Simulation summary

[rev-vdW-DF2] the reaction Zn(C2H5)2* → Zn(C2H5)* + C2H5* on Mo(110) precovered with 2.3 acac per nm², 1.75 nm² cell, acac: acetylacetonate (remark: the layer has a lower arrangement that the search missed): Zn-C distance in the transition state (breaking bond) = 2.37 Å, magnitude of the transition state's imaginary frequency (rigid slab) = 151 cm-1, net Bader charge on the adsorbate in the transition state = -0.31 e, zero-point correction to the forward barrier = -0.02 eV